amorphous InGaZnO4 with 6.9 OH per nm², surface Ga atom (bonded to 4 O; 4.7 Å below the adsorbate-free surface's top heavy atom) beside the adsorbed product of the step O-Sn(OMe)3* + H2O → O-Sn(OH)(OMe)2* + MeOH (earlier: Sn(OMe)4 monomer binds at O-H and loses OMe as MeOH), coverage 0.86 per nm²
functional: r²SCAN on r²SCAN+rVV10 geometries
remark: one small patch, and a learned potential made the glass; the surface is metastable, as it has a lower form; the product may have lower forms
Bader charge of Ga (ground state): 1.92 e
Bader charge of Ga (with the core hole, counting its charge): 2.29 e